1. Ge₃SSe₂ in C2/c: PET-OMAD-S (machine-learned potential) lowest ω_opt(Γ) (< 0 if imaginary) -93.70 cm⁻¹
2. PtAu₂Al in I4̄m2: HSE06 mean density of states in a window of roughly ±0.2 eV centred on EF 0.241 states/eV per atom, mean Fermi speed 10.95 10⁵ m/s
3. MgScTiCSn in Pmmm: HSE06 lowest ω_opt(Γ) (< 0 if imaginary) 126.5 cm⁻¹
4. SiO₂ in I4/m: SevenNet-0+D3(BJ) (machine-learned potential) lowest ω_opt(Γ) (< 0 if imaginary) 220.0 cm⁻¹
5. ZrTi₂Pt₃Si₃ in P3m1, (0001) biaxial strain, ε = +1%: GGA-PBEsol strain energy per atom 3.327 meV/atom, mean biaxial stress (tension positive) 3.051 GPa
6. Zn₆PbS₆Se in R3m, in the Zn₆HgS₆Se lattice: r²SCAN (remark: without LO-TO splitting) maximum zone-center phonon frequency (no LO-TO splitting) 373 cm⁻¹
7. K₃AuO₂ in Ibam: LDA (remark: without LO-TO splitting) maximum zone-center phonon frequency (no LO-TO splitting) 513 cm⁻¹
8. MoCuAl₂ in P4/mmm: LDA volume 14 Å3/atom